a-SiO2 slab with 4.1 surface OH per nm², reaction acetone → C3H6O* (in which the surface's O-Si bond parts), 1.45 nm² supercell, gas pressure 10 Pa | transition-state theory on HSE06-D3(BJ)//r²SCAN+rVV10 (remark: r2SCAN+rVV10 missed its lab check on sticking probabilities; one patch of a glass that a learned potential made; the slab has a lower form; with estimated vibrations) | log₁₀ of the net reaction rate per surface site (s⁻¹) at 150 °C, side reactions ignored -14.9 | log₁₀ of the net reaction rate per surface site (s⁻¹) at 250 °C, side reactions ignored -12.1 | log₁₀ of the net reaction rate per surface site (s⁻¹) at 350 °C, side reactions ignored -10.5 | log₁₀ of the net reaction rate per surface site (s⁻¹) at 450 °C, side reactions ignored -9.3
a-Si3N4 with 4.3 NH2/nm² and 4.3 NH/nm², reaction N-H* + RuCp2 → N-Ru(C5H5)* + CpH (RuCp2 = bis(cyclopentadienyl)ruthenium) at a full inhibitor layer of acetic acid (bound by AcOH + NH2* → C2H3O2* + NH3; 4.3 per nm²), 1.16 nm² supercell, gas pressure 10 Pa | transition-state theory on r²SCAN+rVV10 (remark: not checked against measurements; its edge-sharing tetrahedra may be unusually reactive; one patch of a glass that a learned potential made; the slab has a lower form; with estimated vibrations) | log₁₀ of the net reaction rate per surface site (s⁻¹) at 150 °C, side reactions ignored -30.8 | log₁₀ of the net reaction rate per surface site (s⁻¹) at 250 °C, side reactions ignored -25.1 | log₁₀ of the net reaction rate per surface site (s⁻¹) at 350 °C, side reactions ignored -21.1
Ru (0001), bare, reaction C4H10N* + H2O → BuNH2 + OH* at a full inhibitor layer of butylamine (bound by BuNH2 → C4H10N* + ½ H2; 2.5 per nm²), 1.57 nm² supercell, gas pressure 10 Pa | transition-state theory on rev-vdW-DF2//r²SCAN+rVV10 (remark: r2SCAN+rVV10 missed its lab check on layers' densities and losses; a higher saddle may lie on the way; the loss may only thin the layer) | log₁₀ of the net reaction rate per surface site (s⁻¹) at 150 °C, side reactions ignored -2.0 | log₁₀ of the net reaction rate per surface site (s⁻¹) at 250 °C, side reactions ignored -1.5 | log₁₀ of the net reaction rate per surface site (s⁻¹) at 350 °C, side reactions ignored -1.1 | log₁₀ of the net reaction rate per surface site (s⁻¹) at 450 °C, side reactions ignored -0.8
W (110), bare, reaction Hf(OtBu)4 → C16H35HfO4* + H* (by C-H scission; Hf(OtBu)4 = tetrakis(tert-butoxo)hafnium) at a full inhibitor layer of butylphosphonic acid (bound by BuPO3H2 → PC4H10O3* + ½ H2; 5.4 per nm²), 1.48 nm² supercell, gas pressure 10 Pa | transition-state theory on optB88-vdW//r²SCAN+rVV10 (remark: not checked against measurements; a surface atom is drawn up, over an unknown barrier; from a constrained structure, not a true saddle; the final products' energy is unknown; with estimated vibrations) | log₁₀ of the net reaction rate per surface site (s⁻¹) at 150 °C, side reactions ignored -86.1 | log₁₀ of the net reaction rate per surface site (s⁻¹) at 250 °C, side reactions ignored -71.1 | log₁₀ of the net reaction rate per surface site (s⁻¹) at 350 °C, side reactions ignored -60.8
a-HfO2 slab with 6.7 surface OH per nm², reaction O-H* + Hf(MeCp)2Me(OMe) → O-Hf(MeCp)2Me* + MeOH (Hf(MeCp)2Me(OMe) = methoxo(methyl)bis(methylcyclopentadienyl)hafnium) at a full inhibitor layer of (dimethylamino)trimethylsilane (bound by SiMe3(NMe2) + H* → SiC3H9* + C2H7N; 2.5 per nm²), 1.19 nm² supercell, gas pressure 10 Pa | transition-state theory on optB88-vdW//r²SCAN+rVV10 (remark: not checked against measurements; a surface atom is drawn up, over an unknown barrier; an unconfirmed saddle; one patch of a glass that a learned potential made; with estimated vibrations) | log₁₀ of the net reaction rate per surface site (s⁻¹) at 150 °C, side reactions ignored -18.7 | log₁₀ of the net reaction rate per surface site (s⁻¹) at 250 °C, side reactions ignored -15.9 | log₁₀ of the net reaction rate per surface site (s⁻¹) at 350 °C, side reactions ignored -14.0